DFT results

formula & symmetry & system & theory & result \\
\hline
SnK$_{2}$RbBS$_{5}$ & Cm, No. 8 & - & r2SCAN+rVV10 & theoretical band gap 2.58 eV \\
Cs2Hf12N15 & C2/m & - & r2SCAN & net moment 0.00 μB/atom \\
FeLaSi & P4/nmm, No. 129 & - & r2SCAN & net moment 0.00 μB/atom \\
K2CaOsO6 & Fm-3m & - & r2SCAN+U & energy of formation -1.81 eV/atom \\
Nb$_{3}$ScO$_{6}$ & P6$_{3}$22, No. 182 & - & r2SCAN, with faces that a learned potential relaxed and DFT didn't & formation energy of a 5 nm particle, from slabs that a learned potential relaxed and DFT didn't -2.744 eV per atom \\
Ti$_{10}$O$_{19}$ & C2/m, No. 12 & - & r2SCAN & shear modulus 69 GPa; Young's modulus 186 GPa \\
Rb2K4Mg3Si3Te6Se6 & P-421m & - & r2SCAN+rVV10 & energy of formation -1.04 eV/atom \\
Na$_{8}$SiS$_{6}$O$_{24}$ & P$\bar{3}$, No. 147 & (0001) slab & band alignment in G0W0 (on r2SCAN's bands) & ionisation energy by G0W0 at the most stable face 9.40 eV; electron affinity by G0W0 -0.08 eV \\
ZnZr$_{5}$Sb$_{2}$ & Cmcm, No. 63 & - & r2SCAN+rVV10 & energy of formation -0.65 eV/atom \\
Ca$_{4}$TeS$_{3}$ & C2/m, No. 12 & (31$\bar{1}$) slab & r2SCAN+rVV10 & ionization energy 4.95 eV \\
Ca3Mg2As2Te2 & R-3m & - & HSE06 & theoretical least direct gap 2.80 eV; theoretical band gap with spin-orbit coupling 1.82 eV \\
strontium orthogermanate & I4/mmm, No. 139 & - & HSE06 & theoretical band gap 4.60 eV \\